{"formula": "amorphous Al2O3 on β-Ga2O3(-201)", "case": "Ga atom (bonded to 5 O at 1.95 to 2.23 Å and 1 Ga at 2.61 Å; 1.9 Å from the defect's centre; 2.1 Å into the β-Ga2O3 from the interface) at an O vacancy (charge 0; 0.8 Å into the β-Ga2O3 from the interface) in a stack", "xc": "hybrid DFT (HSE06)", "remark": "one small model of the interface; the glass has partly ordered", "q_Ga (IAO, ground state) [e]": 0.89}
{"formula": "Al0.25Ga0.75N coherently grown on (0001)-oriented GaN", "case": "Ga atom (bonded to 4 N at 1.92 to 1.95 Å; 3.8 Å from the defect's centre; 6.2 Å into the GaN from the interface at the Ga face (0001) of GaN) at interstitial H (charge -1; 2.9 Å into the GaN from the interface at the Ga face (0001) of GaN) in a stack", "xc": "hybrid DFT (HSE06)", "remark": "one small model of the interface; the alloy is an ordered stand-in", "q_Ga (IAO, ground state) [e]": 0.85}